First-principles data

YB₂C₂ (P4/mbm, tetragonal), (101) surface, 7.3 Å thick film | r2SCAN meta-GGA | WF 3.40 eV
Nb₃B₂ (P4/mbm, tetragonal), (100) surface, 9.3 Å thick film | DFT (PBE) | WF 3.90 eV [lab value: Nb3B2 (P4/mbm): work function = 3.37 eV (298 K)]
Mn₂ZnS₃ (Immm, orthorhombic), (001) surface, 21.4 Å thick film | DFT (PBEsol) (remark: not the ground state) | WF 4.26 eV
TaSnS₄, atomically thin sheet | DFT (PBEsol) | WF 5.49 eV
NiSi (Pmmn), (001) surface, 18.7 Å film | DFT (PBE) | WF 4.64 eV [lab value: NiSi (Pnma): work function = 4.84 eV]
CuSb₂GaSe₅ (P3m1, trigonal), atomically thin sheet, 2-layer | PBE+D3(BJ) (remark: doubtful) | WF 4.52 eV
MnFeAl₂Sn₂ (P4̄m2, tetragonal), (001) surface, 12.0 Å thick film | DFT (PBE) | WF 4.38 eV
Ge₄SiC₃ (P3m1, trigonal), (112̄0) surface, 8.4 Å thick film | DFT (PBEsol) | WF 4.56 eV
LuNi₂B₂C (I4/mmm, tetragonal), (100) surface, 3.4 Å thick film | DFT (PBEsol) | WF 4.64 eV
TiIrSi₂, (100) thin film, about 8 Å thick, orientation given in the ordered crystal's axes, with platinum in place of the outermost iridium | DFT (PBEsol) | WF 4.49 eV
GdN, (001) thin film, ≈10 Å thick, Gd → Ti substitution at the outermost Gd sites | DFT (PBE) | WF 3.63 eV
Ta₂NbSi₆, (001) thin film, ~13 Å thick ({0001} of the parent hexagonal lattice), outermost Ta replaced by Mo | DFT (PBEsol) | WF 4.45 eV
InAg3 (I4/mmm), (100) surface, 8.4 Å film | DFT (PBE) | WF 4.18 eV
Li₂AuGa (F4̄3m, cubic), (110) surface, 4.4 Å thick film | PBE+rVV10L | WF 3.21 eV
ZrMoN₂ (P6̄m2, hexagonal), (112̄0) surface, 8.8 Å thick film | DFT (PBEsol) | WF 3.84 eV
eta2-AlCu (C2/m), (010) surface, 4.0 Å film | r2SCAN meta-GGA | WF 4.70 eV
hcp Cd (P63/mmc), (0001) surface, 5.6 Å film | DFT (PBEsol) (remark: doubtful: the k-mesh, or the interpolation on it, may be too coarse) | WF 4.17 eV [lab value: Cd (P63/mmc): work function = 4 eV (photoelectric)]
L12 Pd₃Fe (Pm3̄m, cubic), (111) surface, 4.4 Å thick film | DFT (PBEsol) | WF 5.14 eV
rutile RhO₂, (001) surface, 9.3 Å thick film | DFT (PBE) | WF 5.49 eV
chalcopyrite-type ZnSnSb₂, (110) surface, 6.7 Å thick film | optB88-vdW | WF 4.66 eV
TiMoN₂ (P3̄m1, trigonal), (101̄0) surface, 4.9 Å thick film | DFT (PBEsol) | WF 4.41 eV
NiAs-type NiTe (P6₃/mmc, hexagonal), (112̄0) surface, 7.9 Å thick film | DFT-LDA | WF 4.72 eV
OsCoSb₄ (P2/m, monoclinic), (110) surface, 8.5 Å thick film | DFT-LDA | WF 4.83 eV
AlB₂, (101̄1) thin film, film thickness ~12 Å | DFT (PBE) | WF 4.51 eV
Ba3Al2Si2 (Immm), (010) surface, 5.0 Å film | r2SCAN meta-GGA | WF 2.23 eV
TiNbCN (R3m, rhombohedral), (112̄0) surface, 9.3 Å thick film | DFT (PBE) | WF 3.56 eV
PdTaNbS₆ (Cm, monoclinic), atomically thin sheet, 2-layer | DFT-LDA | WF 5.78 eV
Pb₂CGe (P6₃mc, hexagonal), (101̄0) surface, 7.1 Å thick film | DFT (PBEsol) | WF 4.23 eV
TaMoCN (P6̄m2, hexagonal), (112̄0) surface, 10.8 Å thick film | DFT-LDA | WF 3.75 eV
half-Heusler ScNiSb, (110) surface, 6.4 Å thick film | DFT-LDA | WF 3.91 eV
WMoTe₄, As substituting for Te (As_Te) (site 4 of 4) in a sheet, 12.5% As doping | r2SCAN meta-GGA | WF 4.43 eV
GaAlSb₂ (Cm, monoclinic), (010) surface, 11.2 Å thick film | DFT (PBE) | WF 4.29 eV